DFT results

Crystal	Symmetry	Case	Theory	Remark	C 1s core-level shift with respect to the carbon interstitial in the +4 charge state [eV]
monoclinic ZrO2	P21/c	C on O's site next to N on O's site, charge +3, on the O site with 3 Zr at 2.05 to 2.16 Å, atom: C with 1 N at 1.18 Å and 2 Zr at 2.45 to 2.49 Å, part of the defect	HSE06 ΔSCF on r2SCAN geometries	such values missed their lab check	-5.06